Computed values

formula; symmetry; theory; atomic volume [A^3/atom]
RuN2; Pnnm; r2SCAN; 9.0
lithium niobium oxide Li₃NbO₃; No. 143; r2SCAN; 9.1